Calculations on tetragonal ordered Sn0.5Si0.5C (space group #122) with PBE+D3(BJ) yield a calculated band-gap energy of 1.31 eV. With HSE06@PBE, we obtain for gamma-trigermanium tetranitride a calculated band-gap energy of 3.10 eV. With HSE06@PBE, we obtain for monoclinic Mg2Cd3Sn3O8 (space group #5) a calculated band-gap energy of 1.45 eV. With HSE06@PBE, we obtain for hexagonal AlBNAs (space group #187) ((0001) plane strained biaxially by +1%) a calculated band-gap energy of 1.05 eV. Experiment gives AlP (F-43m) a band gap of 2.45 eV (300 K). With PBE0@PBE, we obtain for wurtzite aluminum monophosphide a calculated band-gap energy of 3.33 eV. Calculations on cubic dipotassium sodium aluminum hexafluoride (space group #225) with WC yield a calculated band-gap energy of 7.11 eV. With HSE06@PBE, we obtain for ZnCdAl4O8 (space group F-43m) a calculated band-gap energy of 4.95 eV. Calculations on OsRuAs4 (space group P2/m) with HSE06 hybrid DFT (remark: doubtful: the step to a band edge, which was taken from another method's bands, may not hold here) yield a calculated band-gap energy of 1.20 eV.